- Li6 Po1 Tl1 (space group R-3m): r2SCAN net magnetic moment 0.00 μB per atom